Computed values

r²SCAN+SOC gives Ti3Pd5 [P4/mmm] (at 20 GPa) an atomic volume of 14.0 Å^3/atom. r2SCAN predicts that Fe3Pt4Cu [P4/mmm] has an incompressibility of 215 GPa. PBEsol gives RbAuF6 [R-3] a lowest Γ-point phonon frequency excluding acoustic modes (imaginary reported as negative) of 62.75 cm^-1, an average high-frequency dielectric constant of 2.537, an orientationally averaged refractive index in the long-wavelength limit of 1.593 and a birefringence Δn (n_e − n_o) of 0.033. rVV10 predicts that Ta2MoSe4Te2 [P3m1] (+1.5% biaxial strain in the (0001) plane) has an atomic volume of 25.3 Å^3/atom.